With r²SCAN+rVV10, we obtain for a NbIr₃(110)/cubic ZnS(110) stack (remark: this method failed a lab check: work of separation) a W_sep of 2.50 J m-2.